Simulation summary

rutile CuF2 [P42/mnm, no. 136] was studied in HSE06 (remark: not the ground state), where its magnetization M equals 0.00 μ_B/atom.